Computed values

| Crystal | Case | Functional | Remark | Restoring force F acting on the recoiling Cu atom at 139.58 fs [eV/Å] | Restoring force F acting on the recoiling Cu atom at 175.45 fs [eV/Å] |
|---|---|---|---|---|---|
| uncovered Cu(100) substrate | recoil ejection of Cu from the surface, E_recoil = 5.133 eV, directed along the outward normal, on the topmost Cu (8 Cu–Cu bonds to the slab), A_cell = 1.01 nm², T = 0 K, single run | r2SCAN molecular dynamics | may be off, as the trajectory didn't conserve energy well | 0.43 | 0.22 |